Relaxed structures from a DFT study of the etch step HBr(g) → Br (held as an anion, near the surface but with no covalent bond to it) + H (on 1 O) (HBr splitting its H-Br bond, starting over In and O) on hydroxylated bixbyite In2O3(111), with 3.4 bridging OH per nm²

They can include metastable forms, forms that only their symmetry keeps from distorting, and reference structures, such as a clean host or a free molecule. Many lattices were held, and may come from another functional. Learned potentials proposed many of the starting structures, and made any amorphous part.

A slab (1 Br, 13 H, 48 In and 78 O atoms), relaxed in r2SCAN+rVV10 with the first 49 atoms held:
140
Lattice="14.3236 0 0 -7.1618 12.4046 0 0 0 25" pbc="T T F"
H 4.276 0.312 6.001
H 11.913 3.546 6
H 5.291 8.563 6
H 0.086 6.326 6.257
H -1.729 9.163 6.256
H 1.632 9.319 6.257
O 4.125 0.157 6.938
O 12.12 3.493 6.937
O 5.232 8.755 6.94
O -0.043 6.332 7.211
O 1.694 9.202 7.211
O -1.659 9.272 7.21
O 3.449 5.996 7.622
O -3.697 6.417 7.621
O 0.241 12.394 7.621
O 8.838 3.029 7.812
O 5.363 3.233 7.812
O 7.277 6.14 7.812
O 10.528 0.131 7.859
O 2.008 3.218 7.858
O 8.942 9.053 7.859
In -1.904 5.331 8.169
In 3.492 8.091 8.17
In -1.595 11.385 8.169
In 3.666 1.933 8.328
In 7.031 1.986 8.265
In 10.812 2.209 8.328
In 9.084 5.096 8.264
In 5.364 5.319 8.264
In 7 8.26 8.328
In -0.003 8.269 8.389
In 1.7 5.216 8.525
In -3.497 8.32 8.525
In 1.79 11.269 8.525
In 0.347 2.245 8.673
In -5.394 10.978 8.673
In 5.04 11.583 8.672
O 1.87 0.644 8.817
O 12.826 1.298 8.816
O 6.782 10.46 8.818
O -0.257 4.351 9.133
O 3.517 10.007 9.134
O -3.268 10.448 9.133
O 5.279 0.783 9.196
O 11.002 4.181 9.196
O 5.197 7.437 9.195
O -1.653 7.294 9.305
O 1.667 7.327 9.305
O -0.021 10.185 9.306
O 7.323 2.24 10.332
O 5.446 4.944 10.334
O 8.724 5.227 10.34
O 10.555 1.844 10.537
O 3.481 2.344 10.53
O 7.444 8.207 10.542
O 1.941 4.882 10.698
O -3.912 8.28 10.705
O 1.958 11.651 10.691
O 0.287 2.021 10.853
O -5.563 11.14 10.864
O 5.273 11.641 10.861
In 2.057 0.878 11.187
In 5.419 1.278 11.215
In 12.536 1.343 11.192
In 10.504 4.059 11.219
In 5.555 7.068 11.21
In 6.895 10.175 11.185
In 0 4.135 11.328
In -3.571 10.338 11.322
In 3.565 10.342 11.311
In 7.165 4.126 11.361
In 8.768 1.199 11.488
In 3.817 4.211 11.481
In 1.784 6.927 11.462
In 8.901 7 11.51
In -2.058 7.392 11.469
In 0.267 10.491 11.463
O -0.295 6.25 11.792
O 1.888 9.024 11.781
O -1.593 9.522 11.78
O -1.937 3.392 11.975
O 5.184 9.04 11.96
O -3.259 12.385 11.966
O 3.764 6.425 12.149
O 6.884 0.052 12.152
O 10.816 5.95 12.177
O 5.605 3.039 12.391
O 8.89 3.338 12.4
O 6.987 6.022 12.387
O 12.664 0.922 13.334
O 1.65 0.981 13.32
O 7.195 10.39 13.369
O 9.148 0.848 13.496
O 0.274 3.941 13.511
O 3.329 4.071 13.487
O -3.848 10.183 13.488
O 3.57 10.689 13.484
O 8.941 7.49 13.553
O 1.494 6.983 13.829
O -1.863 7.622 13.833
O 0.37 10.206 13.821
In -0.34 6.025 13.986
In 2.1 9.089 13.974
In -1.755 9.69 13.976
In 5.306 9.49 14.098
In -3.662 12.349 14.149
In -1.673 3.04 14.15
In -7.145 12.377 14.246
In 3.499 6.052 14.349
In 7.338 0.004 14.362
In 7.317 6.146 14.448
In -3.658 6.357 14.38
In 10.85 0.17 14.526
In 1.894 2.925 14.503
In 8.99 2.919 14.477
In 5.235 3.147 14.473
In 8.82 9.341 14.553
O -1.997 5.051 14.81
O 3.804 8.157 14.784
O -1.771 11.615 14.803
O 7.063 2.123 14.921
O 9.009 5.013 14.943
O 5.478 5.22 14.93
O 3.682 1.843 15.077
O 10.917 2.256 15.09
O 6.836 8.19 15.117
O 0.035 1.931 15.43
O 5.472 11.414 15.393
O -5.421 11.451 15.358
O 2.18 4.798 15.72
O -4.093 8.14 15.736
O 1.932 11.884 15.722
H 6.743 8.372 16.082
H 5.734 11.166 16.306
H -5.573 11.354 16.321
H -0.085 1.896 16.388
H 2.34 4.778 16.669
H -4.227 8.077 16.688
H 1.88 11.987 16.677
Br 7.367 9.936 17.622

A slab (1 Br, 13 H, 48 In and 78 O atoms), relaxed in r2SCAN+rVV10 with the first 49 atoms held:
140
Lattice="14.3236 0 0 -7.1618 12.4046 0 0 0 25" pbc="T T F"
H 4.276 0.312 6.001
H 11.913 3.546 6
H 5.291 8.563 6
H 0.086 6.326 6.257
H -1.729 9.163 6.256
H 1.632 9.319 6.257
O 4.125 0.157 6.938
O 12.12 3.493 6.937
O 5.232 8.755 6.94
O -0.043 6.332 7.211
O 1.694 9.202 7.211
O -1.659 9.272 7.21
O 3.449 5.996 7.622
O -3.697 6.417 7.621
O 0.241 12.394 7.621
O 8.838 3.029 7.812
O 5.363 3.233 7.812
O 7.277 6.14 7.812
O 10.528 0.131 7.859
O 2.008 3.218 7.858
O 8.942 9.053 7.859
In -1.904 5.331 8.169
In 3.492 8.091 8.17
In -1.595 11.385 8.169
In 3.666 1.933 8.328
In 7.031 1.986 8.265
In 10.812 2.209 8.328
In 9.084 5.096 8.264
In 5.364 5.319 8.264
In 7 8.26 8.328
In -0.003 8.269 8.389
In 1.7 5.216 8.525
In -3.497 8.32 8.525
In 1.79 11.269 8.525
In 0.347 2.245 8.673
In -5.394 10.978 8.673
In 5.04 11.583 8.672
O 1.87 0.644 8.817
O 12.826 1.298 8.816
O 6.782 10.46 8.818
O -0.257 4.351 9.133
O 3.517 10.007 9.134
O -3.268 10.448 9.133
O 5.279 0.783 9.196
O 11.002 4.181 9.196
O 5.197 7.437 9.195
O -1.653 7.294 9.305
O 1.667 7.327 9.305
O -0.021 10.185 9.306
O 7.304 2.251 10.331
O 5.434 4.94 10.335
O 8.699 5.21 10.325
O 10.556 1.84 10.517
O 3.479 2.339 10.537
O 7.448 8.216 10.528
O 1.943 4.878 10.695
O -3.903 8.289 10.707
O 1.949 11.646 10.697
O 0.288 2.019 10.851
O -5.539 11.131 10.869
O 5.267 11.644 10.86
In 2.05 0.871 11.161
In 5.412 1.294 11.21
In 12.537 1.343 11.178
In 10.496 4.045 11.206
In 5.555 7.07 11.213
In 6.896 10.18 11.189
In -0.002 4.138 11.323
In 3.569 10.336 11.331
In 8.766 1.21 11.449
In 7.151 4.14 11.382
In -3.553 10.323 11.352
In 3.809 4.22 11.487
In 1.778 6.932 11.469
In 8.898 6.982 11.473
In -2.065 7.375 11.472
In 0.252 10.494 11.468
O -0.286 6.24 11.776
O 1.881 9.033 11.8
O -1.598 9.536 11.844
O -1.938 3.379 11.961
O 5.193 9.038 11.963
O -3.263 12.385 11.979
O 10.806 5.912 12.131
O 6.872 0.072 12.165
O 3.755 6.428 12.156
O 5.591 3.041 12.398
O 8.88 3.322 12.381
O 6.976 6.032 12.397
O 12.653 0.939 13.331
O 1.615 0.996 13.311
O 7.21 10.475 13.339
O 9.216 0.864 13.44
O 0.262 3.941 13.507
O 3.324 4.071 13.499
O 9.003 7.499 13.468
O 3.613 10.662 13.516
O -3.788 10.228 13.61
O -1.909 7.543 13.723
O 1.468 6.999 13.827
O 0.356 10.274 13.8
In -0.36 6.026 13.986
In 2.085 9.105 13.997
In -1.695 3.055 14.133
In 5.359 9.397 14.131
In -1.71 9.584 14.093
In -3.774 12.371 14.093
In 7.148 12.395 14.238
In 7.457 0.048 14.297
In 3.488 6.063 14.361
In 10.634 6.331 14.355
In 10.88 0.176 14.496
In 1.878 2.95 14.506
In 8.992 2.967 14.465
In 5.237 3.163 14.474
In 7.275 6.293 14.48
In 8.772 9.277 14.529
O -2.013 5.037 14.813
O 3.764 8.148 14.813
O -1.756 11.802 14.848
O 7.079 2.114 14.902
O 8.944 5.041 14.896
O 5.462 5.231 14.93
O 3.662 1.822 15.071
O 10.905 2.263 15.093
O 6.898 8.301 15.075
O 0.036 1.933 15.438
O -5.502 11.422 15.442
O 5.473 11.452 15.442
O 2.155 4.799 15.722
O 1.957 11.906 15.699
O -4.272 7.977 15.762
H -1.779 11.637 15.806
H -0.114 1.952 16.391
H -3.597 8.307 16.372
H 5.537 11.323 16.395
H -5.44 11.553 16.396
H 2.255 4.819 16.679
Br -1.287 9.227 16.687
H 1.865 11.971 16.655
